formula; space group; system; theory; remark; result
SrPdSb; P63/mmc; -; r²SCAN; -; density of states within about 0.2 eV of the Fermi level 0.823 states/eV per atom
Y2TiCu6; P6/mmm; -; r²SCAN; doubtful; density of states within about 0.2 eV of the Fermi level 0.853 states/eV per atom
Co5Fe3; Pmmm; -; GGA-PBEsol; -; "density of states within about 0.2 eV of the Fermi level 0.997 states/eV per atom; spin polarisation near the Fermi level -70.73 %; largest spin moment on one atom 2.660 μB"
NbB2; R-3m; cell parameters taken from MoB2; GGA-PBEsol; -; density of states within about 0.2 eV of the Fermi level 0.124 states/eV per atom
Ga4NAs2Bi; R3m; -; GGA-PBEsol; -; density of states within about 0.2 eV of the Fermi level 0.170 states/eV per atom
YLu2Au3; P4/mmm; -; GGA-PBEsol; -; density of states within about 0.2 eV of the Fermi level 0.511 states/eV per atom
NbW2S3Te3; Cm; +1.2% biaxial strain in the (100) plane; rVV10; -; "density of states within about 0.2 eV of the Fermi level 0.410 states/eV per atom; energy relative to the unstrained cell 1.640 meV/atom; mean in-plane stress, positive in tension 0.947 GPa"
BaYCu2Ga2; P-3m1; -; MS2; -; density of states within about 0.2 eV of the Fermi level 0.696 states/eV per atom